compound, space group, theory, lowest optical phonon at the zone centre (negative if imaginary) [cm⁻¹]
Cd2Sn2Ti2Zr, "Fmmm, #69", PET-MAD-S 1.6 (machine-learned potential), 65.57
Cu3Ti2V, "P3m1, #156", PET-OMat-S (machine-learned potential), -42.60